First-principles data

r²SCAN+rVV10 run on amorphous InGaZnO4 with 6.9 OH per nm², surface Ga atom (bonded to 3 O, and to O of the adsorbate; 1.2 Å below the adsorbate-free surface's top heavy atom) beside intact adsorbed Si(OEt)4, coverage 0.86 per nm² (remark: one small patch, and a learned potential made the glass; the surface is metastable, as it has a lower form; partly dissociated, with a bond stretched by over 18%; a bond of the surface opens) finished: Ga-O bond length (min) = 1.82 Å, longest Ga–O bond length = 1.88 Å, interatomic distance of the Ga-O bond (substrate to adsorbate) = 1.87 Å